DFT results

We ran r²SCAN+rVV10 on Cs₄SnSeCl₄ in P2₁/m and found that its net magnetic moment is 0.00 μB per atom.